DFT results

With HSE06, we obtain for the TiW₄ (1 0 0) surface (space group I4/m, no. 87) (10.6 Å slab) a work function of 4.42 eV.
With HSE06, we obtain for the BaPtAl₂ (0 0 1) surface (space group Cmcm, no. 63) (14.6 Å slab) a work function of 3.34 eV.
With SevenNet-0 (machine-learned potential), we obtain for In substituting for Mg (14-fold site) in Mg2Au4AgZn (space group P4/mmm) (1 in 8) a substitution energy E_sub of 0.83 eV.
With PET-OMat-S (machine-learned potential), we obtain for the (10-11) surface of Ba2SeH2 (space group P-3m1) (6.9 Å film) a specific surface energy of 0.61 J m-2.
Calculations on a neutral gold-on-platinum antisite defect in PtAu₇ (space group Fm3̄m, no. 225) (in the gold-rich limit, using a cell of 32 atoms) with r²SCAN yield a formation energy of -0.03 eV.
With HSE06, we obtain for ordered CdS₀.₅Se₀.₅ (space group I4̄2d, no. 122) a lattice parameter a of 6.014 angstrom, a c-axis lattice parameter of 12.04 angstrom, a density ρ of 5.124 g/cm^3, a mean NN distance of 2.581 angstrom and an avg. distance from Se to its 4 NNs of 2.655 angstrom.
With LDA, we obtain for Ag₂Cu₃Al (space group P2/m, no. 10) (remark: doubtful: it includes the strain energy of another functional's geometry) an E_form of -0.03 eV/atom.
With r2SCAN+SOC, we obtain for YAu₄ (space group C2/m, no. 12) a mean density of states in a window of roughly ±0.4 eV centred on E_F of 0.268 states/eV per atom.